PBE+D3(BJ) gives K3NaBa2Sn2O8 (P1) a volume of 17.1 Å³/atom.
SevenNet-l3i5 (machine-learned potential) predicts that SrLiSn (P63/mmc) has a volume of 28.8 Å³/atom.
PBE+D3(BJ) gives W2MoS4Se2 (Cm) a volume of 18.1 Å³/atom.
GGA-PBEsol predicts that B2PN (Cm) has a volume of 8.5 Å³/atom.